Simulation summary

- A-La$_2$O$_3$, oxygen–silicon defect pair ($\mathrm{O_{i}}$–$\mathrm{Si_{La}}$), charge +2, spin 1/2, about Cs symmetry, nucleus: Si with 4 O at 1.65 to 1.68 Å, part of the defect, 2.96 Å from the atom with the most spin: HSE (remark: the isotropic part lacks core polarization) principal ²⁹Si hyperfine value (smallest in size) 0.50 MHz, principal ²⁹Si hyperfine value (middle in size) 1.73 MHz, principal ²⁹Si hyperfine value (largest in size) 1.76 MHz
- 4H-SiC (P63mc), N on C's site next to Ti on Si's site, 4H polytype, charge 0, spin 1/2, on the hexagonal site of C and the quasi-cubic site of Si, about Cs symmetry, nucleus: Si with 1 N at 1.83 Å and 3 C at 1.86 to 1.89 Å, 3.0 Å from the atom with the most spin: HSE (remark: the isotropic part lacks core polarization) principal ²⁹Si hyperfine value (smallest in size) -22.6 MHz, principal ²⁹Si hyperfine value (middle in size) -23.1 MHz, principal ²⁹Si hyperfine value (largest in size) -24.4 MHz